Calculated properties

compound, space group, case, functional, remark, result
AgP2BiSe6, -, two-dimensional structure, DFT (PBE), -, computed band gap 1.44 eV
IrPt3Si4, Pm, -1.2% biaxial strain in the (010) plane, DFT (PBE), -, "density of states within about 0.2 eV of the Fermi energy 0.236 states/eV per atom; ΔE vs. the undeformed cell 3.385 meV atom⁻¹; average in-plane normal stress (+ tensile, − compressive) -2.970 GPa"
CuFe7C2, P4/mmm, -, PET-OMat-S (machine-learned potential), -, lowest optical phonon frequency at Γ (imaginary shown as negative) 48.18 cm-1
CuGaPCl, I212121, +1% biaxial strain in the (100) plane, PET-OMAD-S+D3(BJ) (machine-learned potential), -, average volume per atom 19.6 Å³ per atom
wurtzite MgTe, -, -, DFT (PBEsol), -, effective mass of electrons 0.16 m₀
Hf8C5, R-3m, on the lattice of Ti8C5, DFT (PBE), -, density of states within about 0.4 eV of the Fermi energy 0.361 states/eV per atom
Fe2Co3Ni3, P4mm, +4.5% biaxial strain in the (110) plane, DFT (PBEsol), -, average volume per atom 11.2 Å³ per atom
škáchaite (CaCoC2O6), -, -, PBE+U, -, average volume per atom 11.1 Å³ per atom
AlB2N3, Fmm2, -, rev-vdW-DF2, -, effective mass of electrons 0.62 m₀
NbSnS2Se2, P2/m, -2.4% biaxial strain in the (100) plane, DFT (r2SCAN), -, density of states within about 0.2 eV of the Fermi energy 0.384 states/eV per atom
ordered In0.5Ga0.5As, R-3m, -, DFT (PBE), -, formation energy from the elements -0.03 eV/atom
ordered Zn0.5Cd0.5O, P4/mmm, "+3.6% biaxial strain in the (100) plane, other dimensions held", SCAN, -, "density of states within about 0.2 eV of the Fermi energy 0.098 states/eV per atom; ΔE vs. the undeformed cell 29.90 meV atom⁻¹; average in-plane normal stress (+ tensile, − compressive) 11.19 GPa"
ordered In0.5Al0.5As, Pmn21, -, PBE+D3(BJ), -, computed band gap 0.67 eV
Li2SbPO6, R-3, -, DFT (PBEsol), -, m_h* (harmonic average over directions) 2.182 m₀; VRH shear modulus G 118.5 GPa; polycrystalline Young's modulus (Hill) 291.2 GPa; single-crystal elastic constant C11 338.5 GPa; single-crystal elastic constant C12 63.54 GPa
ZrNi2Sb, P63/mmc, -, SevenNet-0 (machine-learned potential), without LO-TO splitting, top zone-centre optical mode 173 cm-1
Ce2RuInO6, P4/mmm, -, DFT (PBEsol), doubtful, average volume per atom 12.8 Å³ per atom